Calculated properties

formula & space group & case & method & remark & result \\
\hline
clean (010) surface of β-Ga$_{2}$O$_{3}$ & - & C atom (in C2H3O2; bonded to 3 H and C) of reacted acetic acid (split into C2H3O2 (on Ga) and H (on O)), adsorbate coverage of 0.73 per nm² & r2SCAN on r2SCAN+rVV10 geometries & the surface is metastable, as it has a lower form; other products may be lower & Bader charge on C in the ground state 0.00 e; Bader charge of C with the core hole (hole charge included) -1.13 e; adsorbate Bader electron gain in the core-hole state (overstates charge transfer) 0.15 \\
amorphous multicomponent oxide with In, Ga and Zn cations in a mole ratio of 3:1:2 & - & In atom (neighbours O at 2.09, 2.10, 2.13, 2.14 and 2.15 Å; nearest metal Ga at 3.30 Å; 5.22 Å from the defect) at an O vacancy (charge +1; the missing O was bonded to 1 In, 1 Ga and 2 Zn; nearest metals Zn at 2.1 Å, Zn at 2.1 Å, In at 2.5 Å, Ga at 2.9 Å and Ga at 3.2 Å) & HSE06 on r2SCAN geometries & a learned potential made the glass; it may ionize in a larger cell; this form is never the stable one in HSE06 & spin-up minus spin-down s-electron count in the atomic PAW sphere 0.006 electrons; on-site p spin magnetisation within the PAW radius 0.001 electrons; local d spin magnetization in the PAW sphere 0.001 electrons \\
amorphous In-Ga-Zn oxide (In:Ga:Zn = 2:2:1) & - & O atom (bonded to 4 In at 2.11 to 2.28 Å), defect-free, quenched sample 7 & HSE06 on r2SCAN geometries & such values missed their lab check; a learned potential made the glass; the sign means little, as η is near 1 & ¹⁷O C_Q 2.06 MHz \\
wurtzite GaN & P63mc & Fe on Ga's site next to interstitial H, charge +1, spin 5/2, about C3v symmetry & HSE06 & - & spin population summed over all Fe atoms 3.99 electrons; spin population summed over all Ga atoms 0.09 electrons; spin population summed over all H atoms 0.03 electrons; spin population summed over all N atoms 0.88 electrons \\